Computed values

At the HSE06 on r2SCAN geometries level, a Ga atom (neighbours O at 1.83, 1.84 and 1.86 Å; nearest metal Ga at 3.20 Å; 1.77 Å from the defect) with the most spin in its sphere at an O vacancy (charge +1; the missing O was bonded to 1 In and 2 Ga; nearest metals Ga at 1.8 Å, Ga at 2.1 Å, In at 2.3 Å, In at 3.1 Å and In at 3.5 Å) in amorphous InGaO_x (In/Ga = 2/1) (remark: not checked against measurements; a learned potential made the glass; it may ionize in a larger cell; this method's Ga and In couplings were 30 to 70% too small in two measured radicals; the isotropic part lacks core polarization; this form is never the stable one in HSE06) shows an isotropic ⁶⁹Ga hyperfine coupling of 1510 MHz, a principal ⁶⁹Ga hyperfine value (smallest in size) of 1451 MHz, a principal ⁶⁹Ga hyperfine value (middle in size) of 1454 MHz and a principal ⁶⁹Ga hyperfine value (largest in size) of 1627 MHz.
According to rev-vdW-DF2, the reaction cyclo[CCHCH(O)CHCHCH]* → cyclo[CCCH(O)CHCHCH]* + H* on Rh(211) has a C-H distance in the transition state (breaking bond) of 1.54 Å, a magnitude of the transition state's imaginary frequency (rigid slab) of 761 cm-1, a net Bader charge on the adsorbate in the transition state of -0.81 e and a zero-point correction to the forward barrier of -0.12 eV.
At the optB88-vdW//rev-vdW-DF2 level, CH2C(CH)C(CH2)CH2 on Al-terminated RuAl(100) (remark: the same calculation in rev-vdW-DF2 missed its lab check) shows a formation energy (against CH4(g) and H2(g)) of 5.67 eV.
According to rev-vdW-DF2, SiICH3* on Si-terminated C54-TiSi2(111) (remark: this method missed its lab check) has a formation energy (against CH4(g), SiH4(g), HI(g) and H2(g)) of -1.21 eV.
At the RPBE ΔSCF on r2SCAN+rVV10 geometries level, a C atom (bonded to 2 H and 2 C; one of 2 alike) of gaseous tetrahydrofuran (THF) (isolated molecule) shows a core-level C 1s binding energy (from the vacuum level, calibrated to one measured line) of 290.78 eV and a core-level C 1s binding-energy shift (relative to C bonded to 4 H in gaseous CH4) of -0.06 eV.
At the RPBE on rescaled r2SCAN geometries level, an unsupported (110) film with a thickness of 0.99 nm, made of CuAl2 (copper dialuminide) [No. 140] (9 atomic layers, both faces Al-terminated and cut 1.35 Å above the next Al layer, with 4.9 N atoms/nm² adsorbed in an ordered layer on the top face, 300 K, current along [1-1-1]) (remark: not checked against measurements) shows a ballistic conductance per width of 6.91 G₀/nm, a ballistic conductance per cross-sectional area of 0.531 ×10¹⁵ S/m², a ratio to the bulk's ballistic conductance per area of 0.547, a ratio to the bulk's conductivity (at the same constant relaxation time) of 0.344 and a ratio to the clean film's ballistic conductance (along the same crystal direction) of 0.550.
According to ωB97M-V//ωB97X-D3(BJ), the gas-phase dissociative electron attachment e⁻ + In(CH2Ph)Cl2 → In(CH2Ph)Cl + Cl⁻ (remark: not checked against measurements) has a thermochemical threshold energy at 0 K of 0.24 eV.
At the ωB97M-V/SMD//B3LYP-D4 level, the two-HF pathway for Si–N cleavage of the silicon nitride model cluster Si(NH2)3-NH2 in water (3 further explicit waters, etchant at 1 mol/L, its parts already together, associative path) (remark: this method missed its lab check; ωB97M-V's Si-N barriers are far below those from measured etch rates) shows a gas-phase electronic part of the Gibbs energy barrier at 25 °C of 36.9 kJ/mol, a continuum solvation part of the Gibbs energy barrier at 25 °C of 20.9 kJ/mol, a zero-point part of the Gibbs energy barrier at 25 °C of -14.5 kJ/mol, a thermal enthalpy part of the Gibbs energy barrier at 25 °C of 2.7 kJ/mol and an entropic (-TΔS) part of the Gibbs energy barrier at 25 °C of -5.7 kJ/mol.
At the r²SCAN level, the (N_O–V_Ga) defect complex in β-gallia [No. 12] (in its lowest form at each charge) (remark: its two charges lie on unlike sites or axes; not checked against measurements) shows a transition level above valence band (+4/+3) of 0.85 eV, a pressure coefficient of the transition level's height above the valence band (+4/+3) of -29 meV/GPa and a pressure coefficient of the transition level's depth below the conduction band (+4/+3) of 74 meV/GPa.
According to r2SCAN+rVV10, the 4-formula-unit SrTiO3 perovskite supercell with 1 Al substituted for Ti and 1 F for O (lowest arrangement found, stress-free, space group P4) (remark: not checked against measurements) has a share of O in the valence band edge of 0.98 and a share of Ti in the conduction band edge of 0.96.
According to ωB97M-V without VV10//ωB97X-D3(BJ), gaseous HNO3 (name: nitric acid) has a dipole moment of 2.38 D and a mean static electronic polarizability of 3.81 Å³.
According to GGA-PBEsol, polar orthorhombic (Pca21) ZrO2 with La on 12.5% of the cation sites and Nb on 12.5% of the cation sites (stress-free, one quasi-random Zr24La4Nb4O64 cell, single domain, axis 1 the long one and 3 along the polarization as counted from fluorite) (remark: not checked against measurements; the polar phase is strongly distorted; uncertain, as one strain is very soft) has a piezoelectric constant d33 of -99.4 pm/V, a piezoelectric constant d31 of -10.7 pm/V, a piezoelectric constant d32 of -2.9 pm/V, a piezoelectric constant d15 of -157.2 pm/V and a piezoelectric constant d24 of -21.0 pm/V.
According to LDA, polar orthorhombic Hf0.5Zr0.5O2 whose cation sites are 3.12% Gd and 3.12% Ga, with 1.56% of the O sites vacant to compensate (stress-free, one quasi-random Hf15Zr15GdGaO63 cell, single domain, axis 1 the long one and 3 along the polarization as counted from fluorite) (remark: not checked against measurements) has a piezoelectric constant d33 of -2.5 pm/V, a piezoelectric constant d31 of 0.9 pm/V, a piezoelectric constant d32 of -2.9 pm/V, a piezoelectric constant d15 of 0.2 pm/V, a piezoelectric constant d24 of 12.4 pm/V and a piezoelectric constant d33,f of a clamped film (along c) of -3.26 pm/V.
At the r²SCAN level, polar orthorhombic (Pca21) ZrO2 with Er on 6.25% of the cation sites and compensating vacancies on 1.56% of the O sites (stress-free, one quasi-random Zr30Er2O63 cell, uniform polarization reversal through the tetragonal structure) (remark: not checked against measurements) shows a switching barrier of 30.5 meV per formula unit, an energy of the reversed state relative to the start, with the dopants left in place of 12.3 meV per formula unit and a spontaneous polarization (half the charge switched along c) of 46.6 μC/cm².
At the rev-vdW-DF2 level, the reaction CH3C(O)CHCC* → CH2C(O)CHCC* + H* on Si-terminated CoSi2(111) (remark: this method missed its lab check; the surface itself rearranges) shows an activation barrier from the adsorbed reactant of 1.33 eV.
At the transition-state theory on r2SCAN+rVV10 level, the reaction Mo(CO)6 → Mo(CO)5* + CO* at a full inhibitor layer of pyrrole (bound by pyrrole → C4H4N* + ½ H2; 4.7 per nm²), less one molecule per cell, on clean W(110) (1.48 nm² cell, gas at 10 Pa) (remark: not checked against measurements; from a constrained structure, not a true saddle; with estimated vibrations) shows a Arrhenius activation energy of the reaction from the adsorbed state (250 °C) of 0.36 eV, a log10 of the prefactor of the reaction from the adsorbed state in s⁻¹ (250 °C) of 13.1, a log10 of the rate constant of the reaction from the adsorbed state in s⁻¹ (250 °C) of 9.6, a log10 of the reverse rate constant in s⁻¹ (250 °C) of 1.1 and a log10 of the forward rate per site in s⁻¹, ignoring the reverse reaction (250 °C) of 3.4.
At the r2SCAN+rVV10 with PBEsol's Born charges and ε∞ level, rutile-type TiO2 ((111) film at -3% biaxial strain, space group Cm, the ideal rutile cell's axes a ≤ b, single domain at 0 K and fixed strain) (remark: this method missed its lab check; functionals disagree over twofold along one direction; functionals disagree on how polar it is; the cell is polar, so this may be a frozen ferroelectric's response; undoped rutile TiO2 comes out much too soft) shows a mean static permittivity of 264, a static permittivity normal to the film of 550, a static permittivity along a of 256, a static permittivity along b of 256 and a static permittivity along c of 281.
At the r2SCAN on HSE06 geometries level, the (V_O–V_O) defect complex in alpha-quartz germanium oxide [No. 152] (charge -1, spin 1/2, about C2 symmetry, nucleus: O with 2 Ge at 1.72 to 1.81 Å, 4.15 Å from the atom with the most spin, mean of 2 alike) shows a quadrupole coupling eQVzz/h of ¹⁷O of -6.77 MHz and a net spin on the atom (in its Voronoi cell) of 0.052 electrons.
According to r²SCAN, an O vacancy in a stack of amorphous SiO2 sandwiched between Mo(110) electrodes, with an excess of 1.8 O per nm² (6.1 Å from the electrode's outer plane at interface 2, in the amorphous SiO2, at a site bonded to 2 Si, 8.9×10¹³ per cm²) (remark: one site in one model; includes a wider rearrangement of the stack; not checked against measurements) has a formation energy at the electrode's Fermi level (against O2 molecules) of 4.98 eV and a scavenging energy to move this site's O into the electrode (negative if favourable) (between the electrode's inner atoms) of 4.01 eV.
At the r²SCAN level, an O atom (bonded to 2 In and 2 Ga; 2.71 Å from the defect) at an O vacancy holding one H (charge +1; as H on metal; the missing O was bonded to 3 In and 1 Ga; nearest metals Ga at 2.0 Å, In at 2.3 Å, In at 2.4 Å, In at 2.5 Å and In at 2.9 Å) in amorphous 3:1:1 indium-gallium-zinc oxide (remark: not checked against measurements; a learned potential made the glass; without the cell's charged background, about 0.2 eV higher per unit of positive charge; with the core hole its sign may differ) shows an initial-state O 1s binding-energy shift (relative to its element's mean in the defect-free film) of 0.43 eV and an initial-state O 1s binding-energy shift (relative to the same atom without the defect) of 0.32 eV.
According to r2SCAN+rVV10, the band of the antisymmetric C-H stretch of CH3 bonded to O (4 modes per cell) at the reacting site after the step O-H* + Si(nPr)(OMe)3 → O-Si(nPr)(OMe)2* + MeOH on SiO2(101) (α-cristobalite, 4.9 single silanols/nm²) (1.6 nm² cell) (remark: such values missed their lab check in r2SCAN+rVV10; the product may have lower forms) has a harmonic wavenumber (intensity-weighted mean) of 3107 cm-1, an anharmonic wavenumber (Morse estimate) of 2977 cm-1 and a harmonic wavenumber with D in place of H of 2305 cm-1.
According to ωB97M-V/SMD//B3LYP-D4 with no outer waters, aqueous [WO2(C2H3O2)(OH)3]²⁻ (distorted octahedral, singlet, ligand bound by 1 carboxyl O; ligand, in any protonation state: acetate) has an intrinsic atomic orbital charge on W of 2.05 e, an intrinsic atomic orbital charge on the acetate ligand of -0.73 e, a mean intrinsic atomic orbital charge per hydroxide ligand of -0.56 e, a mean intrinsic atomic orbital charge per oxo ligand of -0.82 e and an intrinsic atomic orbital charge on the most positive H of 0.381 e.
According to HSE06 on r2SCAN+rVV10 geometries, Y-substituted ZrO2 in the tetragonal P42/nmc structure (12.5% of cation sites, filled layer by layer in adjacent planes normal to the polar phase's c axis) with charge-balancing vacancies on 3.12% of the O sublattice (stress-free, Zr28Y4O62 cell) (remark: not checked against measurements; the polar phase is strongly distorted) has a highest filled level relative to the polar Pca21 phase's (aligned at the anions) of -0.18 eV and a lowest empty level relative to the polar Pca21 phase's (aligned at the anions) of 0.22 eV.
According to CCSD(T) with measured sublimation enthalpies and rev-vdW-DF2's formation energy of the solid, the overall reaction Ta(CH3O)5(g) + (2/3) Si3H8(g) = TaSi2(s) + 5 CO(g) + (61/6) H2(g) has a reaction enthalpy at 298 K of 6.60 eV.